- Ti<sub>3</sub>IrRh<sub>2</sub> (space group P4/mmm), Nb<sub>Ti</sub> (next to 8 Rh and 4 Ti), on 1 of 12 sublattice sites: DFT-HSE06 (remark: doubtful: it includes the strain energy of another functional's geometry) substitutional energy 0.7 eV
- Y2ScRh3 (space group P4/mmm), Mg substituting for Sc, 1 in 4: SevenNet-0 (machine-learned potential) substitutional energy 1.1 eV